Simulation summary

- La8GeP3Te4 (space group R-3m): r²SCAN+rVV10 interband imaginary permittivity ε″ at 0.5 eV 2.0, interband imaginary permittivity ε″ at 0.75 eV 3.8, interband imaginary permittivity ε″ at 1 eV 3.3, interband imaginary permittivity ε″ at 1.25 eV 3.1, interband imaginary permittivity ε″ at 1.5 eV 4.8, interband imaginary permittivity ε″ at 2 eV 3.1
- Ca2Rh3As2 (space group C2/m): r2SCAN interband imaginary permittivity ε″ at 3 eV 9.0, interband imaginary permittivity ε″ at 5 eV 6.3
- Y2PtGa3 (space group Cm): r2SCAN interband imaginary permittivity ε″ at 3 eV 14, interband imaginary permittivity ε″ at 5 eV 8.8
- MgPd3Au12 (space group P4/mmm): r2SCAN interband imaginary permittivity ε″ at 0.5 eV 44, interband imaginary permittivity ε″ at 0.75 eV 22, interband imaginary permittivity ε″ at 1 eV 17, interband imaginary permittivity ε″ at 1.25 eV 16, interband imaginary permittivity ε″ at 1.5 eV 13, interband imaginary permittivity ε″ at 2 eV 10
- Zr3Ir2CuGa2Al (space group Amm2): r2SCAN interband imaginary permittivity ε″ at 0.5 eV 18, interband imaginary permittivity ε″ at 0.75 eV 27, interband imaginary permittivity ε″ at 1 eV 37, interband imaginary permittivity ε″ at 1.25 eV 40, interband imaginary permittivity ε″ at 1.5 eV 37, interband imaginary permittivity ε″ at 2 eV 23
- Sr2Zn2Ge (space group C2/m): r2SCAN interband imaginary permittivity ε″ at 3 eV 9.2, interband imaginary permittivity ε″ at 5 eV 4.3
- Y4Bi2PTe (space group P2/m): r²SCAN+rVV10 interband imaginary permittivity ε″ at 0.5 eV 3.0, interband imaginary permittivity ε″ at 0.75 eV 1.8, interband imaginary permittivity ε″ at 1 eV 5.0, interband imaginary permittivity ε″ at 1.25 eV 6.7, interband imaginary permittivity ε″ at 1.5 eV 7.8, interband imaginary permittivity ε″ at 2 eV 8.8
- Co2HfGe (space group Fm-3m): r2SCAN interband imaginary permittivity ε″ at 3 eV 17, interband imaginary permittivity ε″ at 5 eV 15
- TbNiSi2 (space group Cmcm): r2SCAN interband imaginary permittivity ε″ at 3 eV 14, interband imaginary permittivity ε″ at 5 eV 9.4
- Ti4NbRu5 (space group P4/mmm): r2SCAN interband imaginary permittivity ε″ at 0.5 eV 49, interband imaginary permittivity ε″ at 0.75 eV 34, interband imaginary permittivity ε″ at 1 eV 26, interband imaginary permittivity ε″ at 1.25 eV 20, interband imaginary permittivity ε″ at 1.5 eV 22, interband imaginary permittivity ε″ at 2 eV 35
- La8As4PSe3 (space group R-3m): r²SCAN+rVV10 interband imaginary permittivity ε″ at 3 eV 6.0, interband imaginary permittivity ε″ at 5 eV 7.7
- Mg4AuGa3 (space group P4/mmm): r2SCAN interband imaginary permittivity ε″ at 0.5 eV 99, interband imaginary permittivity ε″ at 0.75 eV 43, interband imaginary permittivity ε″ at 1 eV 35, interband imaginary permittivity ε″ at 1.25 eV 20, interband imaginary permittivity ε″ at 1.5 eV 11, interband imaginary permittivity ε″ at 2 eV 4.5
- La2RhSe (space group Cmcm): r²SCAN+rVV10 interband imaginary permittivity ε″ at 0.5 eV 23, interband imaginary permittivity ε″ at 0.75 eV 14, interband imaginary permittivity ε″ at 1 eV 15, interband imaginary permittivity ε″ at 1.25 eV 14, interband imaginary permittivity ε″ at 1.5 eV 11, interband imaginary permittivity ε″ at 2 eV 13
- Y2CoNiGe4 (space group Amm2): r2SCAN interband imaginary permittivity ε″ at 0.5 eV 42, interband imaginary permittivity ε″ at 0.75 eV 31, interband imaginary permittivity ε″ at 1 eV 22, interband imaginary permittivity ε″ at 1.25 eV 18, interband imaginary permittivity ε″ at 1.5 eV 14, interband imaginary permittivity ε″ at 2 eV 14
- Pa2Ir6B (space group Fm-3m): r2SCAN interband imaginary permittivity ε″ at 3 eV 19, interband imaginary permittivity ε″ at 5 eV 15
- La2Ni2Ga3Sn (space group Cmmm): r2SCAN interband imaginary permittivity ε″ at 3 eV 10, interband imaginary permittivity ε″ at 5 eV 8.6